Calculated properties

crystal & system & theory & remark & shortest bond length Zr-O [Å] & longest bond length Zr-O [Å] & bond length Zr-N (to the adsorbate) [Å] \\
\hline
hydroxylated monoclinic ZrO2(-111) surface (4.5 bridging OH/nm²) & surface Zr atom (bonded to 6 O, and to N of the adsorbate; 1.6 Å below the adsorbate-free surface's top heavy atom) beside intact adsorbed NF3, adsorbed at a surface density of 0.75 × 10¹⁴ per cm² & r²SCAN+rVV10 & at best metastable, as a reacted form is lower & 1.99 & 2.32 & 2.69 \\